Simulation summary

According to rev-vdW-DF2, Si2H6(ads) on Rh(211) at a preadsorbed hfac coverage of 1.7 nm⁻² (1.78 nm² cell, hfac: hexafluoroacetylacetonate) (remark: an adsorbed state may be short-lived; only a state on top of the layer, and a chemisorbed one may have been missed; it may split as it lands; the layer has a lower arrangement that the search missed) has a net charge of the adsorbed species by Bader analysis of 0.05 e, a work-function difference between the surface with and without the adsorbate of 0.02 eV and a largest harmonic frequency of the adsorbed species of 2197 cm⁻¹. According to rev-vdW-DF2, the CO adsorbate on the silicon-terminated (111) face of NiSi2 already covered by 15.6 additional silicon atoms per square nanometer (supercell area of 1.15 nm²) has a net charge of the adsorbed species by Bader analysis of -0.05 e, a work-function difference between the surface with and without the adsorbate of -0.03 eV and a largest harmonic frequency of the adsorbed species of 2100 cm⁻¹. At the rev-vdW-DF2 level, CH3 adsorbed on the Si-terminated (111) face of C54-type TiSi2 after preadsorption of 17.6 Ti atoms per nm² (supercell area of 1.36 nm²) (remark: the program warned about an electronic state) shows a net charge of the adsorbed species by Bader analysis of -0.66 e, a work-function difference between the surface with and without the adsorbate of -0.03 eV and a largest harmonic frequency of the adsorbed species of 2901 cm⁻¹. At the rev-vdW-DF2 level, atomic H adsorbed on Ir(111) precovered with 5.8 N per nm² (1.03 nm² cell) shows a net charge of the adsorbed species by Bader analysis of -0.05 e, a work-function difference between the surface with and without the adsorbate of -0.01 eV and a largest harmonic frequency of the adsorbed species of 2114 cm⁻¹.